First-principles data

Bi$_{3}$Te$_{2}$S$_{2}$ (C2/m) by G0W0@r²SCAN -> excited-electron lifetime at 2 eV from one-shot GW 5.1 fs, G0W0 electron inelastic scattering length at 2 eV 2.0 nm, G0W0 electron inelastic scattering length at 5 eV 1.56 nm, hot-hole lifetime at 2 eV (G0W0) 15.7 fs, inelastic scattering length of holes at 2 eV in the G0W0 approximation 4.3 nm